Relaxed structures from a DFT study of Ni on B's site in Al7BN8 (Cm)

They can include metastable forms and reference structures, such as a clean host or a free molecule. Learned potentials proposed many of the starting structures, and made any amorphous part.

A periodic cell (Al42B5N48Ni, charge -1, atomic moments summing to 1.8 μB), relaxed in r2SCAN with forces of up to 0.13 eV/Å left:
96
Lattice="9.7657 0 0.0055 4.8829 -9.1373 0.0027 -0.0177 0 -10.5579" pbc="T T T"
Al 9.885 -9.136 -10.534
Al 5.001 -6.085 -10.535
N 12.896 -6.092 -10.536
Al 9.883 -3.055 -10.536
N 8.012 -3.049 -10.537
Al 0.002 -0.001 -10.548
N 3.119 -0.002 -10.519
Al 7.372 -7.595 -9.676
N 10.399 -7.589 -9.666
Al 12.26 -7.586 -9.656
Al 2.487 -1.555 -9.696
Al 7.379 -1.552 -9.66
N 5.52 -1.547 -9.675
N 5.484 -7.629 -9.633
Al 2.484 -4.613 -9.64
N 10.365 -4.598 -9.623
N 5.481 -4.539 -9.627
Al 7.365 -4.527 -9.633
N 10.366 -1.511 -9.634
N 8.024 -7.437 -7.959
N 3.152 -1.739 -7.995
Al 4.894 -7.597 -7.855
Al 9.869 -7.575 -7.882
Al 4.993 -1.569 -7.893
Al 9.777 -1.54 -7.855
N 12.745 -7.486 -7.804
N 3.023 -4.764 -7.793
Al 4.935 -4.586 -7.849
Al 9.818 -4.555 -7.845
N 7.905 -4.386 -7.786
N 7.863 -1.658 -7.807
N 5.417 -9.135 -7.016
N 5.533 -6.094 -6.993
N 10.595 -6.072 -6.998
B 12.211 -6.095 -7.007
Al 7.379 -6.033 -6.989
Al 2.496 -3.122 -7.002
N 5.713 -3.068 -7.001
B 7.328 -3.049 -7.009
N 10.417 -3.044 -6.993
Ni 2.561 -0.032 -7.045
N 5.477 -0.004 -6.992
Al 7.366 -0.004 -6.972
N 12.753 -6.095 -5.388
N 7.871 -3.04 -5.39
Al 4.88 -6.097 -5.276
Al 9.887 -6.087 -5.253
N 3.124 -3.041 -5.258
Al 5.005 -3.044 -5.256
Al 9.763 -3.035 -5.274
Al 4.962 -9.131 -5.245
Al 9.781 -9.131 -5.21
N 12.844 -9.136 -5.221
N 8.007 -6.086 -5.247
N 7.941 -9.122 -5.067
N 5.498 -4.594 -4.359
Al 7.379 -4.588 -4.367
Al 2.497 -4.543 -4.375
N 10.382 -4.537 -4.358
N 5.485 -7.586 -4.341
Al 7.375 -7.561 -4.3
N 10.4 -7.607 -4.334
Al 12.263 -7.632 -4.346
Al 2.493 -1.561 -4.309
N 5.513 -1.521 -4.338
Al 7.378 -1.502 -4.349
N 10.37 -1.542 -4.343
Al 4.957 -7.623 -2.566
Al 9.838 -7.592 -2.569
Al 4.958 -4.561 -2.584
Al 9.84 -4.573 -2.583
Al 4.955 -1.541 -2.572
Al 9.841 -1.51 -2.567
N 12.808 -7.742 -2.501
N 7.922 -7.449 -2.467
N 7.926 -4.677 -2.531
N 3.045 -4.46 -2.54
N 3.038 -1.683 -2.478
N 7.927 -1.395 -2.504
N 5.555 -9.136 -1.709
Al 7.397 -9.136 -1.697
N 10.588 -9.135 -1.737
N 5.705 -6.083 -1.733
B 7.352 -6.078 -1.704
N 10.432 -6.079 -1.712
Al 12.272 -6.089 -1.699
B 2.469 -3.062 -1.716
N 5.549 -3.054 -1.715
Al 7.388 -3.047 -1.701
N 10.587 -3.05 -1.734
B 7.348 0 -1.713
N 2.984 -3.089 -0.167
N 7.867 -6.056 -0.149
N 7.89 0 -0.123
Al 9.767 -6.09 0.003
Al 4.883 -3.048 -0.001

A periodic cell (Al42B5N48Ni, charge +1, atomic moments summing to 1.8 μB), relaxed in r2SCAN with forces of up to 0.13 eV/Å left:
96
Lattice="9.7657 0 0.0055 4.8829 -9.1373 0.0027 -0.0177 0 -10.5579" pbc="T T T"
Al 4.999 -6.08 -10.545
N 12.895 -6.093 -10.535
Al 9.881 -3.058 -10.54
N 8.011 -3.045 -10.537
N 3.121 0 -10.527
Al 5.002 0 -10.541
Al 7.361 -7.604 -9.712
N 10.385 -7.588 -9.653
Al 12.259 -7.586 -9.666
Al 7.374 -1.553 -9.667
Al 2.477 -1.533 -9.714
N 5.5 -1.549 -9.656
N 5.484 -7.633 -9.643
Al 2.482 -4.615 -9.647
N 10.367 -4.597 -9.625
N 5.484 -4.541 -9.63
Al 7.365 -4.525 -9.644
N 10.366 -1.504 -9.638
Al 4.907 -7.558 -7.887
Al 9.886 -7.581 -7.878
N 7.979 -7.524 -7.925
Al 4.943 -4.579 -7.858
Al 9.826 -4.559 -7.854
N 3.093 -1.614 -7.925
Al 5.004 -1.555 -7.882
Al 9.786 -1.581 -7.881
N 12.765 -7.499 -7.8
N 3.03 -4.74 -7.796
N 7.912 -4.4 -7.793
N 7.877 -1.643 -7.802
N 5.535 -6.09 -6.993
N 10.593 -6.08 -7.001
B 12.219 -6.086 -6.987
Al 7.372 -6.015 -6.975
Al 2.487 -3.124 -6.977
N 5.708 -3.058 -7.005
B 7.336 -3.05 -6.993
N 10.416 -3.049 -6.989
N 0.639 -0.002 -7.015
Ni 2.541 -0.001 -7.017
N 5.473 0.001 -6.99
Al 7.353 -0.002 -6.975
N 12.748 -6.094 -5.397
N 7.864 -3.042 -5.401
Al 4.879 -6.089 -5.272
N 8.011 -6.091 -5.252
Al 5.009 -3.05 -5.251
N 3.128 -3.046 -5.254
Al 9.76 -3.047 -5.268
Al 9.802 -9.136 -5.218
Al 9.892 -6.087 -5.248
Al 0.093 -0.001 -5.2
N 3.023 -0.002 -5.152
N 7.987 0 -5.246
N 5.499 -4.595 -4.358
Al 7.378 -4.59 -4.361
Al 2.497 -4.546 -4.362
N 10.382 -4.542 -4.355
Al 7.382 -1.503 -4.35
N 5.488 -7.584 -4.342
N 10.39 -7.623 -4.341
Al 12.265 -7.633 -4.349
Al 7.368 -7.54 -4.294
Al 2.483 -1.598 -4.295
N 10.37 -1.553 -4.338
N 5.506 -1.513 -4.344
Al 4.953 -7.621 -2.56
Al 9.845 -7.596 -2.563
Al 4.959 -4.558 -2.58
Al 9.841 -4.578 -2.577
Al 4.961 -1.541 -2.565
Al 9.837 -1.517 -2.556
N 12.806 -7.743 -2.512
N 7.927 -7.466 -2.485
N 7.925 -4.688 -2.527
N 3.043 -4.451 -2.528
N 3.043 -1.673 -2.486
N 7.925 -1.396 -2.513
N 10.592 -9.136 -1.736
N 5.713 -6.084 -1.737
B 7.347 -6.072 -1.714
N 10.434 -6.084 -1.712
Al 12.272 -6.091 -1.7
B 2.464 -3.069 -1.713
N 5.551 -3.052 -1.714
N 10.595 -3.052 -1.731
Al 7.389 -3.049 -1.702
N 0.67 0.001 -1.716
Al 2.511 -0.001 -1.705
B 7.341 -0.001 -1.722
N 7.871 -6.061 -0.141
N 2.987 -3.078 -0.142
N 7.874 -0.002 -0.126
Al 9.77 -6.085 -0.002
Al 4.887 -3.053 -0.005
Al 0.005 -0.001 -0.004

A periodic cell (Al42B5N48Ni, charge +1, atomic moments summing to 3.3 μB), relaxed in r2SCAN with forces of up to 0.14 eV/Å left:
96
Lattice="9.7657 0 0.0055 4.8829 -9.1373 0.0027 -0.0177 0 -10.5579" pbc="T T T"
Al -0.008 -0.001 -10.55
Al 5.001 -6.083 -10.539
N 12.896 -6.092 -10.536
Al 9.884 -3.055 -10.536
N 8.012 -3.047 -10.537
N 3.118 -0.001 -10.527
Al 5.001 0 -10.535
Al 7.363 -7.604 -9.695
N 10.388 -7.589 -9.659
Al 12.258 -7.583 -9.661
N 5.502 -1.55 -9.662
Al 7.374 -1.554 -9.662
Al 2.48 -1.534 -9.696
N 5.481 -7.632 -9.633
Al 2.485 -4.614 -9.642
N 10.367 -4.597 -9.626
N 5.487 -4.543 -9.629
Al 7.369 -4.526 -9.639
N 10.364 -1.507 -9.632
Al 4.89 -7.574 -7.868
Al 9.895 -7.583 -7.875
N 8.006 -7.523 -7.928
Al 4.945 -4.583 -7.853
N 3.126 -1.616 -7.929
Al 5.014 -1.554 -7.877
Al 9.774 -1.562 -7.867
N 12.754 -7.487 -7.804
N 3.031 -4.738 -7.796
Al 9.829 -4.556 -7.849
N 7.915 -4.402 -7.793
N 7.87 -1.653 -7.807
N 5.539 -6.095 -6.995
N 10.597 -6.073 -7.001
B 12.215 -6.088 -6.994
Al 7.38 -6.028 -6.983
Al 2.495 -3.113 -6.987
N 5.713 -3.065 -7.005
B 7.334 -3.052 -6.996
N 10.421 -3.042 -6.994
N 0.59 0 -7.015
Ni 2.52 -0.001 -7.014
N 5.497 0.001 -6.99
Al 7.371 -0.001 -6.974
N 12.749 -6.096 -5.396
N 7.866 -3.042 -5.399
Al 4.881 -6.094 -5.277
N 8.009 -6.091 -5.252
Al 9.889 -6.085 -5.254
Al 5.008 -3.05 -5.256
N 3.128 -3.047 -5.257
Al 9.763 -3.042 -5.275
Al 9.809 -9.136 -5.225
Al 0.069 0 -5.223
N 7.97 -0.001 -5.231
N 3.038 -0.003 -5.148
Al 12.258 -7.634 -4.352
N 5.498 -4.597 -4.36
Al 7.379 -4.59 -4.368
Al 2.496 -4.547 -4.371
N 10.38 -4.538 -4.357
Al 7.376 -1.504 -4.353
N 5.49 -7.591 -4.347
N 10.385 -7.616 -4.339
Al 7.374 -7.547 -4.302
Al 2.488 -1.592 -4.305
N 5.504 -1.518 -4.341
N 10.372 -1.546 -4.344
Al 4.956 -7.62 -2.565
Al 9.842 -7.596 -2.564
Al 4.957 -4.56 -2.586
Al 9.842 -4.575 -2.581
Al 4.961 -1.541 -2.567
Al 9.838 -1.516 -2.564
N 12.802 -7.743 -2.51
N 7.921 -7.467 -2.483
N 7.922 -4.689 -2.528
N 3.04 -4.45 -2.532
N 3.039 -1.675 -2.485
N 7.921 -1.396 -2.511
N 5.711 -6.085 -1.736
B 7.349 -6.07 -1.71
N 10.431 -6.083 -1.713
Al 12.272 -6.085 -1.699
B 2.465 -3.065 -1.712
N 5.549 -3.056 -1.715
N 10.593 -3.05 -1.732
Al 7.389 -3.049 -1.7
N 0.662 0 -1.714
Al 2.507 -0.001 -1.7
N 5.707 0.001 -1.738
B 7.344 -0.002 -1.716
N 7.869 -6.064 -0.143
N 2.985 -3.078 -0.145
N 7.877 -0.001 -0.125
Al 9.771 -6.086 0.001
Al 4.887 -3.054 -0.001

A periodic cell (Al42B5N48Ni, charge +3), relaxed in r2SCAN with forces of up to 0.15 eV/Å left:
96
Lattice="9.7657 0 0.0055 4.8829 -9.1373 0.0027 -0.0177 0 -10.5579" pbc="T T T"
Al 9.887 -9.136 -10.551
Al 4.995 -6.077 -10.551
N 12.891 -6.091 -10.544
Al 9.877 -3.058 -10.547
N 8.008 -3.046 -10.546
N 3.125 -0.001 -10.543
Al 7.348 -7.616 -9.744
N 10.373 -7.585 -9.662
Al 12.253 -7.586 -9.679
Al 2.479 -4.618 -9.654
Al 7.361 -4.523 -9.654
Al 7.372 -1.556 -9.68
Al 2.466 -1.52 -9.742
N 5.489 -1.549 -9.663
N 5.482 -7.636 -9.65
N 10.368 -4.592 -9.633
N 5.484 -4.542 -9.638
N 10.366 -1.5 -9.643
N 7.984 -7.575 -7.911
Al 9.931 -7.587 -7.88
Al 4.896 -7.538 -7.903
Al 4.949 -4.577 -7.87
Al 9.831 -4.555 -7.865
N 3.109 -1.56 -7.902
Al 9.781 -1.59 -7.896
Al 5.052 -1.544 -7.879
N 12.766 -7.488 -7.81
N 3.039 -4.735 -7.807
N 7.917 -4.404 -7.805
N 7.88 -1.646 -7.81
N 5.575 -9.13 -7.007
Ni 7.419 -9.134 -7.032
N 10.392 -9.134 -6.997
Al 12.255 -9.136 -6.981
N 5.533 -6.091 -6.998
N 10.591 -6.072 -7.001
B 12.213 -6.085 -6.984
Al 7.36 -6 -6.969
Al 2.481 -3.135 -6.967
N 5.708 -3.066 -7.004
B 7.335 -3.051 -6.988
N 10.42 -3.042 -6.994
N 12.737 -6.094 -5.406
N 7.852 -3.045 -5.41
Al 4.868 -6.089 -5.279
N 8.008 -6.093 -5.261
Al 9.886 -6.082 -5.252
Al 5.005 -3.055 -5.253
N 3.126 -3.05 -5.259
Al 9.751 -3.047 -5.275
N 7.984 0 -5.254
Al 4.959 -9.136 -5.184
N 3.01 -0.011 -5.235
Al 4.95 -0.003 -5.249
N 5.486 -7.584 -4.351
N 10.374 -7.626 -4.354
Al 12.258 -7.635 -4.354
Al 2.486 -4.55 -4.363
N 5.493 -4.6 -4.363
Al 7.371 -4.591 -4.361
N 10.374 -4.538 -4.363
N 5.497 -1.514 -4.357
Al 7.377 -1.504 -4.354
Al 7.349 -7.517 -4.299
Al 2.463 -1.628 -4.296
N 10.365 -1.553 -4.348
Al 4.946 -7.622 -2.564
Al 9.848 -7.599 -2.569
Al 4.955 -4.554 -2.585
Al 9.836 -4.581 -2.584
Al 4.965 -1.538 -2.573
Al 9.828 -1.514 -2.559
N 12.801 -7.744 -2.521
N 7.929 -7.475 -2.497
N 7.92 -4.696 -2.526
N 3.034 -4.44 -2.527
N 3.045 -1.661 -2.5
N 7.918 -1.392 -2.521
N 5.71 -6.085 -1.745
B 7.329 -6.067 -1.732
N 10.43 -6.085 -1.721
Al 12.265 -6.096 -1.707
B 2.444 -3.08 -1.729
N 5.546 -3.05 -1.723
N 10.591 -3.051 -1.74
Al 7.382 -3.048 -1.71
N 0.664 0.001 -1.722
Al 2.502 -0.001 -1.717
N 5.708 0 -1.748
B 7.334 -0.003 -1.736
N 7.872 -6.061 -0.146
N 2.986 -3.077 -0.149
N 7.862 -0.001 -0.136
Al 9.772 -6.077 -0.011
Al 4.89 -3.058 -0.014
Al 9.761 0 -0.007

A periodic cell (Al42B5N48Ni, charge +3, atomic moments summing to 1.7 μB), relaxed in r2SCAN with forces of up to 0.18 eV/Å left:
96
Lattice="9.7657 0 0.0055 4.8829 -9.1373 0.0027 -0.0177 0 -10.5579" pbc="T T T"
Al 4.996 -6.082 -10.535
N 12.888 -6.095 -10.536
Al 9.875 -3.06 -10.541
N 8.003 -3.047 -10.536
N 3.117 -0.004 -10.53
Al 4.999 -0.001 -10.539
Al 7.353 -7.623 -9.707
N 10.376 -7.59 -9.65
Al 12.257 -7.587 -9.659
N 5.491 -1.552 -9.656
Al 7.373 -1.555 -9.662
Al 2.465 -1.534 -9.732
N 5.481 -7.638 -9.637
Al 2.482 -4.617 -9.643
N 10.366 -4.594 -9.628
N 5.485 -4.545 -9.63
Al 7.364 -4.522 -9.634
N 10.362 -1.508 -9.645
Al 4.909 -7.554 -7.879
Al 9.921 -7.587 -7.864
N 7.991 -7.545 -7.883
Al 4.949 -4.583 -7.856
Al 9.831 -4.563 -7.854
N 3.088 -1.604 -7.922
Al 5.022 -1.551 -7.876
Al 9.791 -1.592 -7.888
N 12.772 -7.496 -7.798
N 3.039 -4.745 -7.803
N 7.917 -4.401 -7.794
N 7.883 -1.648 -7.802
N 5.538 -6.093 -6.988
N 10.598 -6.077 -6.993
B 12.22 -6.09 -6.981
Al 7.367 -6 -6.956
Al 2.481 -3.145 -6.975
N 5.709 -3.063 -7.002
N 10.418 -3.053 -6.989
B 7.335 -3.045 -6.985
N 0.693 -0.017 -7.016
Ni 2.562 -0.014 -7.033
N 5.497 -0.005 -6.994
Al 7.366 -0.006 -6.978
N 12.742 -6.094 -5.399
N 7.854 -3.04 -5.402
Al 4.875 -6.086 -5.272
N 3.128 -3.046 -5.261
Al 5.007 -3.048 -5.252
Al 9.756 -3.043 -5.274
Al 4.973 -9.132 -5.197
N 7.902 -9.112 -5.197
Al 9.824 -9.128 -5.235
N 12.873 -9.136 -5.246
N 8.012 -6.082 -5.243
Al 9.893 -6.082 -5.246
Al 12.267 -7.634 -4.352
N 5.493 -4.593 -4.356
Al 7.375 -4.584 -4.357
Al 2.493 -4.545 -4.368
N 10.376 -4.536 -4.356
N 5.499 -1.509 -4.35
Al 7.382 -1.497 -4.353
N 5.485 -7.582 -4.343
N 10.386 -7.62 -4.342
Al 7.357 -7.515 -4.291
Al 2.475 -1.607 -4.314
N 10.369 -1.549 -4.346
Al 4.957 -7.617 -2.562
Al 9.849 -7.6 -2.566
Al 4.958 -4.56 -2.583
Al 9.849 -4.574 -2.58
Al 4.97 -1.533 -2.572
Al 9.836 -1.515 -2.564
N 12.799 -7.747 -2.507
N 7.924 -7.467 -2.48
N 7.916 -4.697 -2.512
N 3.03 -4.444 -2.529
N 3.042 -1.664 -2.498
N 7.916 -1.391 -2.513
Al 7.391 -9.133 -1.702
B 12.224 -9.134 -1.714
N 5.709 -6.087 -1.731
B 7.342 -6.067 -1.707
N 10.423 -6.087 -1.712
Al 12.27 -6.088 -1.697
B 2.459 -3.072 -1.721
N 5.542 -3.055 -1.719
N 10.592 -3.052 -1.734
Al 7.388 -3.04 -1.697
N 0.661 -0.002 -1.717
N 5.707 -0.001 -1.735
N 2.984 -3.081 -0.156
N 7.868 -6.066 -0.131
N 7.864 -0.001 -0.129
Al 9.773 -6.083 0.006
Al 4.891 -3.058 -0.001
Al 0.001 -0.002 0

A periodic cell (Al42B5N48Ni, charge -3), relaxed in r2SCAN with forces of up to 0.17 eV/Å left:
96
Lattice="9.7657 0 0.0055 4.8829 -9.1373 0.0027 -0.0177 0 -10.5579" pbc="T T T"
Al 9.89 -9.136 -10.545
Al 4.988 -6.069 -10.542
Al 9.719 -6.117 -10.534
N 12.88 -6.067 -10.535
N 7.998 -3.068 -10.538
Al 9.871 -3.067 -10.54
Al 4.836 -3.017 -10.537
N 5.448 -7.616 -9.667
N 10.419 -7.605 -9.671
Al 12.27 -7.577 -9.651
Al 7.391 -1.558 -9.654
N 5.541 -1.529 -9.676
N 10.329 -1.519 -9.668
Al 7.349 -7.687 -9.628
Al 2.472 -4.578 -9.631
Al 7.354 -4.555 -9.63
N 10.348 -4.609 -9.626
N 5.465 -4.526 -9.63
Al 2.465 -1.453 -9.633
N 8.079 -7.275 -8.025
N 3.21 -1.889 -8.044
Al 4.926 -7.596 -7.864
Al 9.848 -7.619 -7.878
Al 4.971 -1.519 -7.884
Al 9.819 -1.532 -7.86
N 12.762 -7.464 -7.812
N 3.01 -4.78 -7.784
Al 4.918 -4.554 -7.847
Al 9.802 -4.58 -7.845
N 7.894 -4.362 -7.785
N 7.883 -1.675 -7.814
Ni 2.498 -0.035 -7.521
N 5.316 -9.129 -7.02
N 5.527 -6.069 -6.998
N 10.604 -6.088 -7.003
B 12.211 -6.108 -7.036
Al 7.371 -6.014 -6.989
Al 2.487 -3.125 -6.991
N 10.409 -3.064 -6.995
N 5.725 -3.047 -7.005
B 7.33 -3.031 -7.038
N 5.571 0 -6.971
Al 7.452 -0.002 -6.965
N 12.762 -6.103 -5.371
N 7.879 -3.036 -5.374
Al 4.993 -9.135 -5.256
Al 4.881 -6.098 -5.282
Al 9.892 -6.096 -5.266
N 3.129 -3.064 -5.25
Al 5.01 -3.04 -5.269
Al 9.763 -3.038 -5.279
N 8.01 -6.072 -5.247
Al 4.881 0 -5.237
N 7.984 0 -5.19
N 3.093 0.001 -4.97
Al 2.498 -4.557 -4.371
N 5.499 -4.59 -4.36
Al 7.38 -4.58 -4.367
N 10.382 -4.545 -4.357
N 5.489 -7.579 -4.344
Al 7.381 -7.572 -4.33
N 10.405 -7.606 -4.336
Al 12.262 -7.635 -4.345
Al 2.498 -1.564 -4.335
N 10.373 -1.555 -4.343
N 5.524 -1.53 -4.339
Al 7.381 -1.502 -4.348
Al 4.955 -7.617 -2.576
Al 9.822 -7.592 -2.582
Al 4.949 -4.556 -2.585
Al 9.831 -4.578 -2.582
Al 4.939 -1.543 -2.584
Al 9.839 -1.518 -2.574
N 12.806 -7.739 -2.495
N 7.907 -7.421 -2.486
N 7.922 -4.665 -2.534
N 3.04 -4.473 -2.538
N 3.023 -1.715 -2.491
N 7.926 -1.398 -2.497
N 10.589 -9.135 -1.754
Al 2.512 0 -1.756
N 5.551 -9.135 -1.73
N 5.69 -6.078 -1.739
B 7.348 -6.096 -1.696
N 10.416 -6.085 -1.703
Al 12.257 -6.089 -1.694
N 10.573 -3.056 -1.737
B 2.466 -3.042 -1.7
N 5.533 -3.049 -1.706
Al 7.374 -3.047 -1.697
B 7.346 0 -1.717
N 7.838 -6.084 -0.16
N 2.956 -3.054 -0.168
N 12.771 -9.136 -0.131
N 3.164 0 -0.056
Al 4.894 -9.136 -0.002

A periodic cell (Al42B5N48Ni, charge -3, atomic moments summing to 1.4 μB), relaxed in r2SCAN with forces of up to 0.16 eV/Å left:
96
Lattice="9.7657 0 0.0055 4.8829 -9.1373 0.0027 -0.0177 0 -10.5579" pbc="T T T"
Al 4.85 -3.041 -10.552
Al 4.88 -9.135 -10.549
N 8.005 -9.133 -10.537
Al 4.997 -6.079 -10.544
N 8 -3.062 -10.525
Al 9.874 -3.051 -10.533
Al 4.996 -0.008 -10.539
N 10.41 -7.598 -9.681
Al 12.267 -7.586 -9.688
Al 2.483 -4.597 -9.666
N 5.522 -1.548 -9.664
N 5.471 -7.618 -9.641
Al 7.366 -7.623 -9.647
N 10.359 -4.6 -9.632
N 5.48 -4.539 -9.623
Al 7.366 -4.549 -9.626
Al 7.377 -1.563 -9.641
Al 2.48 -1.501 -9.629
N 10.349 -1.51 -9.632
N 8.064 -7.343 -7.992
N 3.18 -1.783 -7.971
Al 4.89 -7.591 -7.857
Al 9.876 -7.572 -7.89
Al 9.814 -4.561 -7.85
Al 4.991 -1.561 -7.875
N 12.741 -7.48 -7.844
N 3.019 -4.758 -7.826
Al 4.927 -4.58 -7.844
N 7.903 -4.374 -7.778
N 7.859 -1.668 -7.794
Al 9.777 -1.539 -7.848
Ni 7.356 -9.131 -7.281
N 5.337 -9.133 -7.022
N 10.389 -9.132 -6.992
Al 12.28 -9.123 -6.96
N 5.53 -6.087 -6.982
N 10.594 -6.067 -7.015
B 12.219 -6.092 -7.042
Al 7.378 -6.026 -6.976
Al 2.502 -3.128 -6.982
N 5.72 -3.067 -6.992
N 10.417 -3.052 -6.991
B 7.333 -3.045 -7.003
N 12.744 -6.099 -5.505
N 7.885 -3.039 -5.38
Al 9.905 -6.094 -5.258
Al 5.003 -3.046 -5.251
Al 9.78 -3.044 -5.265
Al 0.091 0.001 -5.251
Al 9.776 -9.131 -5.215
N 12.848 -9.116 -5.196
Al 4.856 -6.101 -5.248
N 8.018 -6.083 -5.239
N 3.125 -3.079 -5.232
N 3.093 -0.006 -4.995
N 5.513 -4.585 -4.36
Al 7.388 -4.588 -4.356
N 10.399 -4.548 -4.353
N 5.5 -7.599 -4.348
Al 7.388 -7.582 -4.31
N 10.423 -7.606 -4.336
Al 12.303 -7.571 -4.307
Al 2.535 -4.615 -4.327
Al 2.502 -1.568 -4.31
N 5.525 -1.529 -4.336
Al 7.385 -1.494 -4.341
N 10.37 -1.55 -4.337
Al 4.91 -7.587 -2.585
Al 9.852 -7.599 -2.576
Al 4.907 -4.598 -2.595
Al 9.859 -4.569 -2.577
Al 4.937 -1.557 -2.574
Al 9.833 -1.504 -2.562
N 7.932 -7.435 -2.468
N 7.94 -4.683 -2.523
N 3.009 -4.33 -2.466
N 3.025 -1.663 -2.465
N 7.922 -1.435 -2.493
N 12.778 -7.87 -2.436
Al 12.316 -6.091 -1.798
N 5.543 -9.114 -1.719
Al 7.389 -9.117 -1.711
N 5.725 -6.083 -1.722
B 7.367 -6.088 -1.701
N 10.453 -6.083 -1.72
N 5.535 -3.078 -1.715
Al 7.377 -3.071 -1.695
B 2.473 -3.017 -1.691
N 10.566 -3.03 -1.72
N 5.688 -0.026 -1.735
B 7.343 -0.041 -1.703
N 7.873 -6.067 -0.15
N 2.97 -3.042 -0.132
N 7.888 -0.03 -0.102
Al 9.773 -6.101 -0.007
N 12.91 -6.082 -0.019

A periodic cell (Al42B5N48Ni, charge -2, atomic moments summing to 1 μB), relaxed in r2SCAN:
96
Lattice="9.7657 0 0.0055 4.8829 -9.1373 0.0027 -0.0177 0 -10.5579" pbc="T T T"
Al 4.996 -6.078 -10.544
N 12.889 -6.081 -10.54
N 8.006 -3.056 -10.542
Al 9.879 -3.058 -10.54
Al 5.005 0.001 -10.55
N 5.467 -7.622 -9.653
Al 7.363 -7.632 -9.654
N 10.411 -7.595 -9.678
Al 12.265 -7.583 -9.661
Al 7.382 -1.554 -9.663
Al 2.48 -1.507 -9.659
N 5.528 -1.54 -9.682
Al 2.479 -4.598 -9.639
N 10.357 -4.602 -9.63
N 5.475 -4.534 -9.633
Al 7.362 -4.539 -9.636
N 10.351 -1.513 -9.649
N 8.065 -7.344 -8.001
N 3.182 -1.796 -8.006
Al 4.896 -7.596 -7.866
Al 9.874 -7.574 -7.889
Al 4.928 -4.576 -7.852
Al 4.991 -1.562 -7.893
Al 9.779 -1.54 -7.862
N 12.742 -7.472 -7.811
N 3.018 -4.767 -7.791
Al 9.811 -4.561 -7.85
N 7.9 -4.372 -7.789
N 7.86 -1.667 -7.814
Ni 2.477 -0.005 -7.312
N 5.346 -9.136 -7.031
N 5.531 -6.087 -7.002
N 10.602 -6.07 -7.002
B 12.212 -6.096 -7.024
Al 7.379 -6.024 -6.991
Al 2.496 -3.114 -6.995
N 5.719 -3.066 -7.005
B 7.327 -3.044 -7.025
N 10.414 -3.05 -6.999
N 5.499 0 -7.001
Al 7.387 -0.002 -6.975
N 12.761 -6.098 -5.382
N 7.877 -3.04 -5.385
Al 4.979 -9.136 -5.259
Al 4.883 -6.099 -5.283
Al 9.889 -6.092 -5.261
N 3.127 -3.057 -5.252
Al 5.007 -3.045 -5.264
Al 9.766 -3.037 -5.28
N 8.01 -6.08 -5.249
Al 4.873 0 -5.231
N 7.968 0 -5.22
N 3.077 0 -4.992
Al 12.262 -7.636 -4.354
Al 2.498 -4.552 -4.374
N 5.5 -4.595 -4.363
Al 7.38 -4.586 -4.371
N 10.383 -4.541 -4.36
Al 7.38 -1.502 -4.356
N 5.484 -7.585 -4.346
Al 7.377 -7.573 -4.319
N 10.403 -7.609 -4.344
Al 2.494 -1.564 -4.323
N 10.367 -1.55 -4.345
N 5.521 -1.527 -4.346
Al 4.957 -7.622 -2.575
Al 9.829 -7.591 -2.584
Al 4.955 -4.562 -2.589
Al 9.837 -4.574 -2.586
Al 4.946 -1.545 -2.586
Al 9.841 -1.514 -2.572
N 12.807 -7.743 -2.504
N 7.913 -7.433 -2.477
N 7.926 -4.668 -2.537
N 3.044 -4.47 -2.54
N 3.03 -1.706 -2.481
N 7.927 -1.396 -2.507
N 10.587 -9.136 -1.752
N 5.555 -9.136 -1.722
N 5.699 -6.082 -1.739
B 7.353 -6.091 -1.705
N 10.425 -6.082 -1.713
Al 12.265 -6.091 -1.702
N 5.542 -3.054 -1.716
N 10.582 -3.053 -1.736
B 2.47 -3.048 -1.708
Al 7.382 -3.046 -1.704
Al 2.516 0 -1.727
B 7.348 -0.001 -1.726
N 7.852 -6.067 -0.16
N 2.97 -3.071 -0.164
N 7.889 -0.001 -0.134
Al 9.752 -6.101 0.005
Al 4.869 -3.035 0.002
Al 0.017 0 0
N 3.149 0 -0.002
